Computed values

TPSS run on RbAuH2S2 (Pm) finished: computed energy band gap = 1.35 eV
DFT-r2SCAN run on NiCo2Mo (I-4m2, no. 119) finished: computed energy band gap = 0.00 eV